With DFT (r2SCAN), we obtain for an In vacancy near the interface of amorphous HfO2 on amorphous In2O3 (3.0 Å into the amorphous In2O3 from interface 1) (remark: one site in one model; the glass itself may hold the carrier; includes a wider rearrangement of the stack; the same calculation in HSE06 missed its lab check) a transition level above valence band of amorphous In2O3 (+3/+1) of 0.12 eV and a transition level above valence band of amorphous In2O3 (+1/-1) of 0.72 eV.